| Formula | Symmetry | System | Functional | Remark | G_ball/W (ΔE_F = -0.2 eV) [G₀/nm] | G_ball/W (ΔE_F = -0.1 eV) [G₀/nm] | G_ball/W (ΔE_F = +0.1 eV) [G₀/nm] | G_ball/W (ΔE_F = +0.2 eV) [G₀/nm] |
|---|---|---|---|---|---|---|---|---|
| Ru | P6_3/mmc, #194 | freestanding 1.88-nm-thick (10-10)-oriented thin film, conduction along [0001] at 300 K, 16 layers of atoms, each face ending in Ru and cut 0.78 Å above the layer beneath | PBEsol on rescaled r2SCAN geometries | not checked against measurements; functionals differ widely on its moments | 28.4 | 27.8 | 26.4 | 27.2 |